First-principles data

According to transition-state theory on optB88-vdW//r2SCAN+rVV10, (cyclopentadienyl)tris(dimethylamido)hafnium adsorbed on a full inhibitor layer of butyl(dimethylamino)dimethylsilane (bound by SiMe2(nBu)(NMe2) + H* → SiC6H15* + C2H7N; 2.1 per nm²) on amorphous SiO2 with 4.1 OH per nm² (1.45 nm² cell) (remark: not checked against measurements; one patch of a glass that a learned potential made; the slab has a lower form; with estimated vibrations) has an Arrhenius activation energy for molecular desorption (250 °C) of 0.99 eV, a log10(k_des/s⁻¹) for molecular desorption at 150 °C of 7.3, a log10(k_des/s⁻¹) for molecular desorption at 250 °C of 9.6 and a log10(k_des/s⁻¹) for molecular desorption at 350 °C of 11.1.
According to transition-state theory on HSE06-D3(BJ)//r2SCAN+rVV10, HfCl4 adsorbed on a full inhibitor layer of butylphosphonic acid (bound by BuPO3H2 + OH* → PC4H10O3* + H2O; 3.3 per nm²), less one molecule per cell, on OH-terminated amorphous HfO2 (6.7 OH nm⁻²) (1.19 nm² surface unit cell) (remark: not checked against measurements; one patch of a glass that a learned potential made; with estimated vibrations) has an Arrhenius activation energy for molecular desorption (250 °C) of 1.95 eV, a log10(k_des/s⁻¹) for molecular desorption at 150 °C of -5.0, a log10(k_des/s⁻¹) for molecular desorption at 250 °C of -0.6 and a log10(k_des/s⁻¹) for molecular desorption at 350 °C of 2.4.